When MoWO5 [Amm2] is calculated with PET-OMat-S (machine-learned potential), the volume is 14 Å^3/atom.